First-principles data

According to LDA, AlGa2InSb4 in No. 8 (remark: doubtful: the gap is so narrow that the bands may be inverted) has a harmonic average of the effective mass of holes over crystal directions of 0.054 m₀.

According to optB88-vdW, Al2Os2YB in No. 123 has a V/N of 16.1 A^3/atom.